Calculations on silver oxalate (P21/c, No. 14) with r²SCAN, of the electrons alone, at long wavelengths yield a birefringence of 0.236 and a refractive index of 1.996.

Calculations on ZrO(CO3) (Amm2) with r²SCAN, of the electrons alone yield a birefringence of 0.095 and a refractive index of 2.083.